| formula | space group | functional | remark | result |
|---|---|---|---|---|
| NaCd2AlS4 | I-42m | r²SCAN | - | hole effective mass (harmonic mean over directions) 0.843 m₀ |
| Li2AlGaSe4 | I-4 | PBEsol | - | hole effective mass (harmonic mean over directions) 0.491 m₀; GH 17.01 GPa; isotropic Young's modulus in the Voigt–Reuss–Hill (VRH) scheme 44.57 GPa; c11 54.99 GPa; c12 25.73 GPa |
| MgSnAs2 | Pna21, no. 33 | PBEsol | - | hole effective mass (harmonic mean over directions) 0.172 m₀; GH 20.79 GPa; isotropic Young's modulus in the Voigt–Reuss–Hill (VRH) scheme 54.87 GPa; Poisson's ratio (Hill) 0.319; longitudinal acoustic velocity (polycrystalline average) 4.212 km/s |
| RbLaF4 | P4/mmm | TM | doubtful | hole effective mass (harmonic mean over directions) 2.756 m₀ |
| ordered CaGe0.5Si0.5N2 | I-4, no. 82 | optB88-vdW | doubtful | hole effective mass (harmonic mean over directions) 1.017 m₀ |
| Ca3BPO3 | P63/mmc, no. 194 | LDA | doubtful | hole effective mass (harmonic mean over directions) 1.507 m₀ |
| BiInO2S | P4mm, no. 99 | r²SCAN | doubtful: two programs disagree under PBEsol | hole effective mass (harmonic mean over directions) 0.881 m₀ |
| ordered BaMgTe0.5Se1.5 | Pm, no. 6 | TASK | doubtful | hole effective mass (harmonic mean over directions) 0.476 m₀ |